| Compound | Symmetry | Functional | Remark | Formation energy from the elements [eV per atom] |
|---|---|---|---|---|
| NiCd$_{2}$ZnSe$_{4}$ | Pm, monoclinic | DFT-PBEsol | doubtful: it includes the strain energy of another functional's geometry | -0.24 |
| SnSiGeO$_{6}$ | P2, monoclinic | DFT (LDA) | - | -2.15 |
| MgZn$_{2}$S$_{2}$Se | P3m1, trigonal | DFT-PBEsol | - | -0.95 |
| Fe$_{2}$Co$_{5}$Ni | P4/mmm, tetragonal | DFT-PBE | doubtful: it includes the strain energy of another functional's geometry | 0.05 |